Computed values

cubic InSc3S (space group Pm-3m, cubic) was studied in EV93, where its density of states within about 0.4 eV of the Fermi energy equals 0.620 states/eV per atom.
Within HSE12s, the (110) surface of CoNi2Cu (space group P4/mmm) (7.0 Å film) (remark: doubtful: the run may have ended in a false, metastable or unconverged electronic or spin state) is found to have a vacuum work function of 4.0 eV.
A sheet of Hf2ZrTiSe8 (space group C2/m) (1 layer) was studied in HLE17, where its calculated Eg^dir equals 0.461 eV.
Within r2SCAN, a substitutional Pb impurity at the Hg site (site 1 of 4) in monoclinic ordered Mg0.125Cd0.375Hg0.5Te (space group Pm, monoclinic) (1 out of 8) is found to have a calculated widest gap in the density of states around EF of 0.220 eV and a calculated HOMO-LUMO gap of 0.220 eV.
cubic RhRb3H6 (space group Fm-3m, cubic) was studied in PBEsol, where its electron band mass equals 0.53 mₑ.
Within r2SCAN+rVV10, the (101) face of tetragonal SnCoTi4 (space group P4/mcc, tetragonal) (6.0 Å thick layer) is found to have a density of states within about 0.2 eV of the Fermi energy of 1.469 states/eV per atom.
Within PBEsol+DMFT, a substitutional Zn impurity at the Mn site in tetragonal GaMnGe (space group P4/nmm, tetragonal) (1 out of 8) is found to have a largest paramagnetic-state d-shell local moment at long times of 2.521 μ_B and a max. instantaneous d moment of 2.967 μ_B.
A neutral Cl vacancy in CsScCdCl6 (space group P312) (27-atom cell) was studied in PBEsol, where its M_tot per cell equals 0.991 μ_B and its maximum local spin moment equals 0.209 μ_B.
orthorhombic copper germanate was studied in PBEsol+SOC, where its density of states within about 0.4 eV of the Fermi energy equals 0.200 states/eV per atom, its maximum local spin moment equals 0.608 μ_B and its maximum absolute local orbital moment equals 0.039 μ_B.
A substitutional Cr impurity at the Fe site (site 1 of 4) in rhombohedral Fe8Ti3Sc (space group R3m, rhombohedral) (1 out of 24) was studied in PBEsol (remark: doubtful), where its density of states within about 0.4 eV of the Fermi energy equals 1.076 states/eV per atom, its electron spin polarization in an energy window around EF equals -9.14 %, its M_tot per cell equals 28.75 μ_B and its maximum local spin moment equals 1.642 μ_B.
The (101) face of tetragonal Sn3Sc4Y2O2 (space group I4/mmm, tetragonal) (4.3 Å thick layer) was studied in r2SCAN+D3(BJ), where its vacuum work function equals 2.9 eV.
Within PBEsol, WMoSi2 (space group P4mm) is found to have an enthalpy of formation of -0.4 eV per atom.